## Rb₅AgSb₂ (space group R3̄m), neutral antimony vacancy, 32-atom supercell, referenced to the pure elements
MACE-MPA-0 (machine-learned potential) results
defect formation energy: 2.44 eV